Calculated properties

When the reaction CCO* → C2* + O* on Al/Cu-terminated η2-CuAl(001) (axes b < c < a) is calculated with rev-vdW-DF2 (remark: the surface itself rearranges), the d(C–O) at the transition state for the bond being cleaved is 1.77 Å, the TS imaginary mode frequency with a frozen slab (absolute value) is 375 cm⁻¹, the net charge on the adsorbate at the saddle point (Bader partitioning) is -3.02 e and the ZPE(TS) − ZPE(reactant state) is -0.06 eV.